{"compound": "orthorhombic Li₃Mg₃Ag₂", "space_group": "Amm2, orthorhombic", "system": "Sn incorporated on the Li sublattice (Sn_Li) (site 1 of 2), 1 in 12", "method": "DFT (r2SCAN)", "density of states within about 0.4 eV of the Fermi energy [states/eV per atom]": 0.331}